At the r2SCAN level, the amorphous Si$_{0.7}$Al$_{0.3}$O$_{1.85}$/gallium arsenide interface (remark: a learned potential made the glass; this method failed its lab check) shows an insulator mass density ρ of 2.286 g/cc and an insulator ε$_∞$ of 2.199.
At the HSE06 + spin-orbit coupling level, the indium phosphide/Cd$_x$Mg$_{1-x}$S (x = 0.625) heterojunction (substrate: InP(110)) (remark: this method failed a lab check: barrier for electrons) shows an E$_c$(Cd$_{0.625}$Mg$_{0.375}$S) - E$_c$(InP) of 0.085 eV.
According to HSE06 with r2SCAN's spin-orbit shift, a vertical zirconium disulfide/ZrSSe heterostructure of monolayers has a calculated band gap E$_g$ of ZrSSe of 1.376 eV and a calculated band gap E$_g$ of ZrS$_2$ of 1.981 eV.
According to r2SCAN with HSE06 band edges, ScNi on GaN(0001) (remark: this method failed its lab check) has an n-type SBH of 0.69 eV and a p-type SBH of 2.46 eV.
At the r2SCAN level, C substituting for Si at the Sc$_3$Si$_5$(11$\bar{2}$0)/Si(001) interface (1.12×10¹⁴ cm⁻²) (remark: another sort of site lies lower; an idealized interface; this method failed its lab check) shows an E(Si site, interior of Si) − E(main interface site) of 0.51 eV, an E(Si site, 7th Si atomic layer) − E(main interface site) of 0.41 eV, an energy at the substitutional site in the third Si atomic layer relative to the main interface site of 0.00 eV, an E$_{rel}$ (substitutional, Si atomic layer 2, main interface site = 0) of 0.04 eV, a total energy with the impurity replacing Si in the first atomic layer of Si minus that with it at the main interface site of 0.43 eV and an E(Si site, 1st atomic layer of Sc$_3$Si$_5$) − E(main interface site) of 0.21 eV.
According to r2SCAN, a trinickel silicide/aluminum nitride (0001) Schottky contact has an interfacial energy σ of 2.31 J m⁻².
At the r2SCAN+rVV10 level, rhombohedral antimony(0001) covered by CrB-type tantalum monoboride (001) shows an interface separation energy of 1.96 J m⁻², a closest atomic contact across the interface of 2.31 Å and a work function of TaB minus that of Sb of -0.56 eV.
According to r2SCAN+rVV10, lanthanum(111) on a B-ended zirconium diboride (0001) substrate has a work of interfacial separation per unit area of 4.75 J m⁻², a work of adhesion (lesser of the work of separation and twice the metal surface energy) of 1.70 J m⁻², a contact angle θ of 0 degrees and an equilibrium interfacial distance d$_0$ of 2.02 Å.
At the dielectric-dependent PBE0 level, the amorphous Si$_{0.8}$Zr$_{0.2}$O$_{1.45}$N$_{0.36}$/gallium nitride interface (remark: a learned potential made the glass) shows a calculated insulator bandgap E$_g$ of 6.776 eV.
According to r2SCAN+rVV10, tetragonal Ba$_2$ZrO$_4$(001) covered by cubic cadmium telluride (100) has an interface separation energy of 0.62 J m⁻², a closest atomic contact across the interface of 2.17 Å and a dipole-induced potential shift at the interface of 2.29 eV.
According to r2SCAN+rVV10 with HSE06 band edges, F-43m BeTe(110) on R-3m CsICl2(11-20) has an E$_v$(BeTe) - E$_v$(CsICl$_2$) of 1.99 eV and an E$_c$(BeTe) - E$_c$(CsICl$_2$) of 1.17 eV.
According to r2SCAN+rVV10 with HSE06 band edges, cubic ruthenium aluminide (100) deposited on hexagonal perovskite Ba$_5$Nb$_4$O$_{15}$(0001) (remark: this method failed a lab check: a barrier's change between two metals on one substrate) has an n-type SBH of 0.22 eV and a p-type SBH of 3.88 eV.
At the r2SCAN level, a cobalt disilicide/germanium(110) Schottky contact shows an interfacial energy σ of 1.35 J m⁻².
At the r2SCAN level, a ruthenium dioxide/AlGaAs$_2$(001) Schottky contact shows an interfacial energy σ of -4.07 J m⁻².
According to r2SCAN+rVV10, the single-layer MoSSe (Se side down)/nickel(100) interface has an unrelaxed W$_{sep}$ of 1.436 J m⁻², a monolayer–substrate separation of 2.174 Å, a WF of the contact of 5.050 eV and a VL shift on addition of the two-dimensional layer of 0.192 eV.
At the r2SCAN+rVV10 with HSE06 band edges level, the tetragonal lanthanum copper oxysulfide (102)/antiferroelectric lead zirconate (100) heterojunction shows an E$_v$(LaCuOS) - E$_v$(PbZrO$_3$) of 0.52 eV and an E$_c$(LaCuOS) - E$_c$(PbZrO$_3$) of -0.15 eV.